{"formula": "Pd₅Bi₂", "sg": "C2/m", "case": "(4 0 3̄) surface plane", "xc": "DFT (r2SCAN)", "γ_surf [J/m^2]": 0.91}
{"formula": "Zr8O3N2", "sg": "C2/m", "xc": "DFT (r2SCAN)", "rigidity modulus [GPa]": 103, "Young's modulus of elasticity [GPa]": 260}
{"formula": "Sc₈ZrN₆", "sg": "C2/m", "case": "rich: N", "xc": "DFT (r2SCAN)", "γ (most stable face and termination, N-rich limit) [J/m^2]": 1.35, "work function Φ for the most stable facet and termination at the N-rich limit [eV]": 2.40}
{"formula": "double perovskite Ba2MnMoO6", "sg": "Fm-3m", "case": "(110) surface", "xc": "DFT (r2SCAN)", "IP [eV]": 4.21}